When the decomposition of adsorbed MoO2(NH3)Br2 to adsorbed MoO2Br2 and NH3 over the Mo/N-terminated (001) surface of β-Mo2N is calculated with rev-vdW-DF2, the molybdenum-nitrogen distance in the activated complex (bond being broken) is 3.62 Å, the ν_imag of the transition state (magnitude, slab frozen) is 58 cm^-1, the net QTAIM charge on the adsorbate in the transition state is -1.49 e and the ZPVE correction to the forward barrier height is -0.07 eV.